B-type Y2O3 by HSE06 hybrid DFT → κ_L along the highest-κ_L direction (BTE, HSE06, 300 K) 5.29 W/m-K
Zn4Te3S (P-43m) by HSE06 hybrid DFT → κ_L along the highest-κ_L direction (BTE, HSE06, 300 K) 10.11 W/m-K
ZnAlSbTe (R3m) by HSE06 hybrid DFT → κ_L along the highest-κ_L direction (BTE, HSE06, 300 K) 16.06 W/m-K
Sr2Hf7O16 (R-3) by HSE06 hybrid DFT → κ_L along the highest-κ_L direction (BTE, HSE06, 300 K) 6.29 W/m-K
ilmenite-type ZnSnO3 (R-3) by HSE06 hybrid DFT → κ_L along the highest-κ_L direction (BTE, HSE06, 300 K) 6.88 W/m-K
Lu2HgO4 (C2/m) by HSE06 hybrid DFT → κ_L along the highest-κ_L direction (BTE, HSE06, 300 K) 3.95 W/m-K
AgIn2AsTe2 (I-4m2), temperature: 300 by HSE06 hybrid DFT → κ_L along the highest-κ_L direction (BTE, HSE06, 300 K) 3.16 W/m-K, mean phonon thermal conductivity κ_ph at 300 K for isotopically pure material (Boltzmann transport, HSE06) 2.68 W/m-K, relative contribution of four-phonon processes to the scattering of heat-carrying modes at 300 K, from the Boltzmann transport equation with HSE06 24.2 %, phonon MFP at 50% of cumulative κ_L at 300 K from the HSE06 Boltzmann transport equation 34.9 nm, BTE-calculated a-axis lattice thermal conductivity κ_L at T = 300 K at the HSE06 level 3.16 W/m-K, lattice thermal conductivity κ_b at 300 K from HSE06 BTE calculations 3.16 W/m-K
ScAlO3 perovskite by HSE06 hybrid DFT → κ_L along the highest-κ_L direction (BTE, HSE06, 300 K) 11.67 W/m-K
GaAlTe3 (Cc) by HSE06 hybrid DFT → κ_L along the highest-κ_L direction (BTE, HSE06, 300 K) 4.70 W/m-K
beta-NbON, temperature: 300 by HSE06 hybrid DFT → κ_L along the highest-κ_L direction (BTE, HSE06, 300 K) 21.21 W/m-K, mean phonon thermal conductivity κ_ph at 300 K for isotopically pure material (Boltzmann transport, HSE06) 20.58 W/m-K, relative contribution of four-phonon processes to the scattering of heat-carrying modes at 300 K, from the Boltzmann transport equation with HSE06 2.4 %, phonon MFP at 50% of cumulative κ_L at 300 K from the HSE06 Boltzmann transport equation 53.4 nm, BTE-calculated a-axis lattice thermal conductivity κ_L at T = 300 K at the HSE06 level 20.09 W/m-K, lattice thermal conductivity κ_b at 300 K from HSE06 BTE calculations 21.21 W/m-K
NdBiO2Cl2 (P4mm) by HSE06 hybrid DFT → κ_L along the highest-κ_L direction (BTE, HSE06, 300 K) 3.72 W/m-K
BaMn2O(PO4)2 (C2), temperature: 300 by HSE06 hybrid DFT (remark: without scattering by spins) → κ_L along the highest-κ_L direction (BTE, HSE06, 300 K) 4.25 W/m-K, mean phonon thermal conductivity κ_ph at 300 K for isotopically pure material (Boltzmann transport, HSE06) 2.74 W/m-K, BTE-calculated a-axis lattice thermal conductivity κ_L at T = 300 K at the HSE06 level 4.23 W/m-K, lattice thermal conductivity κ_b at 300 K from HSE06 BTE calculations 2.68 W/m-K, BTE-predicted c-direction phonon thermal conductivity κ_ph at 300 K in HSE06 1.37 W/m-K
Ho2SeS2 (Immm) by HSE06 hybrid DFT → κ_L along the highest-κ_L direction (BTE, HSE06, 300 K) 7.09 W/m-K
In6WO12 (R-3), temperature: 300 by HSE06 hybrid DFT → κ_L along the highest-κ_L direction (BTE, HSE06, 300 K) 3.46 W/m-K, mean phonon thermal conductivity κ_ph at 300 K for isotopically pure material (Boltzmann transport, HSE06) 3.06 W/m-K, relative contribution of four-phonon processes to the scattering of heat-carrying modes at 300 K, from the Boltzmann transport equation with HSE06 7.4 %, phonon MFP at 50% of cumulative κ_L at 300 K from the HSE06 Boltzmann transport equation 29.2 nm, BTE-calculated a-axis lattice thermal conductivity κ_L at T = 300 K at the HSE06 level 2.85 W/m-K, lattice thermal conductivity κ_b at 300 K from HSE06 BTE calculations 2.85 W/m-K
Mg2InPN4 (Pmn2_1) by HSE06 hybrid DFT → κ_L along the highest-κ_L direction (BTE, HSE06, 300 K) 34.78 W/m-K, relative increase in HSE06 κ_ph at T = 300 K with all elements monoisotopic 1.91 %
Hg2Ge2AsP3 (C2), temperature: 300 by HSE06 hybrid DFT → κ_L along the highest-κ_L direction (BTE, HSE06, 300 K) 2.67 W/m-K, mean phonon thermal conductivity κ_ph at 300 K for isotopically pure material (Boltzmann transport, HSE06) 2.55 W/m-K, relative contribution of four-phonon processes to the scattering of heat-carrying modes at 300 K, from the Boltzmann transport equation with HSE06 17.5 %, phonon MFP at 50% of cumulative κ_L at 300 K from the HSE06 Boltzmann transport equation 87.5 nm, BTE-calculated a-axis lattice thermal conductivity κ_L at T = 300 K at the HSE06 level 2.54 W/m-K, lattice thermal conductivity κ_b at 300 K from HSE06 BTE calculations 2.52 W/m-K